Calculated properties

Compound, Space group, System, Method, Remark, Result
trigonal FeCrAs2, #164, +0.5% isotropic strain within the (0001) plane, GGA-PBE, -, density of states within about 0.2 eV of the Fermi energy 0.653 states/eV per atom; Fermi velocity averaged over the Fermi surface 3.412 10⁵ m/s; spin polarization near EF 42.81 %; highest spin moment of any atom 2.394 Bohr magnetons; E(ε) − E(0) 0.474 meV/atom; mean in-plane stress (negative in compression) 1.140 GPa
TaNbCN, P4/mmm, "+4.5% uniaxial strain along [001], other dimensions held", GGA-PBEsol, -, density of states within about 0.2 eV of the Fermi energy 0.407 states/eV per atom; Fermi velocity averaged over the Fermi surface 7.955 10⁵ m/s
tetragonal Al3Cu2Ag, #123, cell parameters taken from CoCu2Al3, GGA-PBEsol, -, density of states within about 0.2 eV of the Fermi energy 0.278 states/eV per atom
CoPdGe2, Pmn21, -1.5% uniaxial strain along [100], GGA-PBEsol, -, density of states within about 0.2 eV of the Fermi energy 0.378 states/eV per atom; E(ε) − E(0) 0.588 meV/atom; uniaxial tensile stress (negative in compression) -0.853 GPa
VNbCN, R3m, -1.6% biaxial strain in the (0001) plane, PBE+D2, -, density of states within about 0.2 eV of the Fermi energy 0.423 states/eV per atom; Fermi velocity averaged over the Fermi surface 4.684 10⁵ m/s
TaNbW5Mo, R3m, -, GGA-PBEsol, doubtful, density of states within about 0.2 eV of the Fermi energy 0.378 states/eV per atom
hexagonal MoTiN2, #187, cell parameters taken from HfMoN2, optB88-vdW, -, density of states within about 0.2 eV of the Fermi energy 0.531 states/eV per atom; Fermi velocity averaged over the Fermi surface 3.554 10⁵ m/s
MoIrGe2, P21, -1.6% biaxial strain in the (001) plane, GGA-PBEsol, -, density of states within about 0.2 eV of the Fermi energy 0.626 states/eV per atom; E(ε) − E(0) 4.190 meV/atom; mean in-plane stress (negative in compression) -2.993 GPa
PtCdSeTe, P4/mmm, -, DFT-LDA, -, density of states within about 0.2 eV of the Fermi energy 0.407 states/eV per atom; Fermi velocity averaged over the Fermi surface 8.736 10⁵ m/s
orthorhombic MoW3C4, #38, -, PW91, -, density of states within about 0.2 eV of the Fermi energy 0.170 states/eV per atom
cubic LaLi3, #225, -, GGA-PBE, -, density of states within about 0.2 eV of the Fermi energy 1.235 states/eV per atom; Fermi velocity averaged over the Fermi surface 2.069 10⁵ m/s
cubic Ni2RuSi, #225, cell parameters taken from RuNi2Ge, GGA-PBEsol, -, density of states within about 0.2 eV of the Fermi energy 1.352 states/eV per atom; Fermi velocity averaged over the Fermi surface 1.627 10⁵ m/s; highest spin moment of any atom 0.000 Bohr magnetons